| Compound | Space group | Method | Result |
|---|---|---|---|
| TiPTe | Immm | r2SCAN | titanium electric field gradient (Vzz) 2.53 ×10²¹ V/m²; EFG asymmetry (Ti) 0.97; magnitude of CQ(Ti) 15.1 MHz; frequency of the uppermost Ti NQR line 2.91 MHz; phosphorus electric field gradient (Vzz) 5.62 ×10²¹ V/m²; EFG asymmetry (P) 0.16 |
| Ti4NbAl3 | P4/mmm | r2SCAN | titanium electric field gradient (Vzz) -2.15 ×10²¹ V/m²; EFG asymmetry (Ti) 0.63; magnitude of CQ(Ti) 12.8 MHz; frequency of the uppermost Ti NQR line 2.63 MHz; niobium electric field gradient (Vzz) 5.64 ×10²¹ V/m²; EFG asymmetry (Nb) 0.00 |